We ran RPBE on Cu_{Ni} (site 6 of 6) in monoclinic PtNi3Ge2Si2 in Pm (Cu doping level: 16.7%) and found that its D(E) averaged from about 0.4 eV below to about 0.4 eV above EF is 0.324 states/eV per atom.
We ran GGA-PBEsol on orthorhombic ordered TiSi0.5Ge0.5 in Pmmm and found that its D(E) averaged from about 0.4 eV below to about 0.4 eV above EF is 0.667 states/eV per atom.
We ran GGA-PBE on B_{i}^0 in tetragonal NbC in I4/mmm ((001)-oriented, in-plane biaxial strain of +1.6%, supercell size 32 atoms) and found that its D(E) averaged from about 0.4 eV below to about 0.4 eV above EF is 0.357 states/eV per atom.
We ran vdW-DF2 on Nb_{W} (site 2 of 2) in hexagonal W3HfS8 in P-6m2 (substituted fraction x = 1/9) and found that its D(E) averaged from about 0.4 eV below to about 0.4 eV above EF is 0.204 states/eV per atom.
When Au5Sb in R32 is calculated with DFT-LDA, the D(E) averaged from about 0.4 eV below to about 0.4 eV above EF is 0.294 states/eV per atom.
When tetragonal Mo2CuNiAl8 in P4/mmm is calculated with PW91, the D(E) averaged from about 0.4 eV below to about 0.4 eV above EF is 0.194 states/eV per atom.
When orthorhombic LiB4Ge in Pmmm is calculated with r2SCAN meta-GGA, the D(E) averaged from about 0.4 eV below to about 0.4 eV above EF is 0.240 states/eV per atom.
We ran revPBE on CoB in Pnma and found that its D(E) averaged from about 0.4 eV below to about 0.4 eV above EF is 0.309 states/eV per atom.
When trigonal NiS in P-3m1 is calculated with vdW-DF-cx, the D(E) averaged from about 0.4 eV below to about 0.4 eV above EF is 0.754 states/eV per atom.
We ran GGA-PBE on Mn_{Ni} in rhombohedral RuCo2Ni2 in R-3m (Mn doping level: 12.5%) and found that its D(E) averaged from about 0.4 eV below to about 0.4 eV above EF is 1.297 states/eV per atom, its spin polarization ratio near the Fermi energy is -30.60 %, its net spin magnetic moment per cell is 19.16 Bohr magnetons and its largest single-site spin moment (m_max) is 2.818 Bohr magnetons.
We ran GGA-PBEsol on monoclinic ordered PtGe0.25Si0.75 in Pm and found that its D(E) averaged from about 0.4 eV below to about 0.4 eV above EF is 0.259 states/eV per atom.
When a neutral Pd-on-Si antisite (site 2 of 2) in PtPdSi2 in P21/m (under -3% of biaxial strain in the (010) plane (on the ordered crystal's own axes), 32-atom cell) is calculated with GGA-PBEsol, the D(E) averaged from about 0.4 eV below to about 0.4 eV above EF is 0.263 states/eV per atom.
When AgAl in Pm (under +1.5% of biaxial strain in the (001) plane) is calculated with WC (remark: doubtful: the k-mesh, or the interpolation on it, may be too coarse), the D(E) averaged from about 0.4 eV below to about 0.4 eV above EF is 0.316 states/eV per atom.
When Cu_{Pt}^0 in trigonal PtCuAl3 in P3m1 (cell size N_atoms = 30) is calculated with revPBE, the D(E) averaged from about 0.4 eV below to about 0.4 eV above EF is 0.230 states/eV per atom.
When tetragonal MoCuAl4 in I4/mmm is calculated with r2SCAN meta-GGA, the D(E) averaged from about 0.4 eV below to about 0.4 eV above EF is 0.158 states/eV per atom.
We ran rVV10 on H_{i}^0 in rhombohedral ordered Ta0.5Nb0.5C in R-3m (cell size N_atoms = 28) and found that its D(E) averaged from about 0.4 eV below to about 0.4 eV above EF is 0.315 states/eV per atom.